Computed values

1. MoTa3Hf4Ge4 in Pm: r²SCAN formation energy -0.65 eV/atom
2. PbThRb2S4 in P2/m: r2SCAN+rVV10 (remark: doubtful: it includes the strain energy of another functional's geometry) formation energy -1.70 eV/atom
3. Al2CuPd in Fm-3m: HSE (remark: doubtful: it includes the strain energy of another functional's geometry) formation energy -0.65 eV/atom
4. SrZnSb2 in I4/mmm: GGA-PBEsol formation energy -0.58 eV/atom
5. InAu3Sb2 in Cmcm: HSE (remark: doubtful: it includes the strain energy of another functional's geometry) formation energy -0.09 eV/atom
6. Ti4Co3NiSi4 in Pm: PET-OMat-S (machine-learned potential) formation energy -0.82 eV/atom
7. Cu2Ir2S3O3 in Cm: GGA-PBEsol formation energy -0.41 eV/atom
8. AlCoLa in Pbcm: r2SCAN-L (remark: doubtful: it includes the strain energy of another functional's geometry) formation energy -0.35 eV/atom
9. ordered Sc0.5In0.5N in Pmc21: r²SCAN formation energy -1.00 eV/atom
10. Sr8BaAs6 in R-3: GGA-PBEsol formation energy -1.10 eV/atom
11. Ag2Pd6B in Fm-3m: GGA-PBEsol formation energy -0.17 eV/atom
12. W8Cr in I4/mmm: vdW-DF-cx (remark: doubtful: it includes the strain energy of another functional's geometry) formation energy 0.04 eV/atom
13. Ca3MgS3O in Amm2: MACE-MPA-0 (machine-learned potential) formation energy -2.14 eV/atom
14. Mg2Zn8Se2Te3S5 in Pm: r²SCAN formation energy -0.92 eV/atom
15. Ca2CrSbO6 in P21/c: GGA-PBEsol formation energy -2.35 eV/atom
16. ZnBeSi2As4 in C2: r²SCAN formation energy -0.28 eV/atom
17. Ni5SiSe2 in I4/mmm: DFT-LDA (remark: doubtful: it includes the strain energy of another functional's geometry) formation energy -0.47 eV/atom
18. Sn3Co2Fe2Cu2Ge in Pmm2: GGA-PBEsol formation energy -0.07 eV/atom
19. Ba2Ag in Pnma: GGA-PBEsol formation energy -0.16 eV/atom
20. CdCu2SiSe2Te2 in Fmm2: DFT-LDA formation energy -0.23 eV/atom
21. MgBa2H6 in P-3m1: HSE formation energy -0.52 eV/atom
22. GaBP2 in P3m1: HSE formation energy -0.21 eV/atom
23. Ti2HfZr3GeSi2 in Amm2: HSE (remark: doubtful: it includes the strain energy of another functional's geometry) formation energy -0.82 eV/atom
24. PtRh2Ru in I-4m2: GGA-PBEsol formation energy 0.00 eV/atom